First-principles data

OH-terminated α-cristobalite SiO$_{2}$(101) with 4.9 single Si-OH groups per nm², band of the bend of OH bonded to Si (mixed with the Si-O stretch of OH bonded to Si; motion of the slab's own bonds; one mode per cell) at the reacting site before the step O-H* + Ir(MeCp)(chd) → O-Ir(chd)* + MeCpH (chd = 1,3-cyclohexadiene), cell area 1.6 nm²
functional: r2SCAN+rVV10
remark: not checked against measurements
infrared intensity per cell for polarization perpendicular to the surface: 0.7 km/mol